Computed values

When KMgBe3F9 (potassium magnesium beryllium fluoride) in #146 is calculated with r2SCAN, the maximum longitudinal piezoelectric stress coefficient is 0.10 C/m², the maximum longitudinal piezoelectric strain coefficient is 2.1 pC/N, the piezoelectric voltage coefficient g_33 along the direction of its maximum is 58.3 mV m/N, the largest shear component of the piezoelectric tensor d_ij is 3.6 pC/N, the hydrostatic piezoelectric coefficient d_h is 0.7 pC/N and the max. k_t² is 0.5 %.